Simulation summary

We ran r²SCAN on monoclinic Zr2CuAl2 in C2/m, #12 and found that its colour CIELAB (L*) is 74, its colour CIELAB (a*) is 2, its colour CIELAB (b*) is 4 and its colour CIELAB (C*) is 4. We ran r²SCAN on tetragonal Pt9CuAl2 in P4/mmm, #123 and found that its colour CIELAB (L*) is 85, its colour CIELAB (a*) is -2, its colour CIELAB (b*) is 1 and its colour CIELAB (C*) is 2. We ran r²SCAN on tetragonal Ti2CrGa in P4/mmm, #123 and found that its colour CIELAB (L*) is 78, its colour CIELAB (a*) is 0.00, its colour CIELAB (b*) is -4 and its colour CIELAB (C*) is 4. We ran r²SCAN on orthorhombic Mg6PtIn3 in Pnnm, #58 and found that its colour CIELAB (L*) is 90, its colour CIELAB (a*) is 1, its colour CIELAB (b*) is 1 and its colour CIELAB (C*) is 2.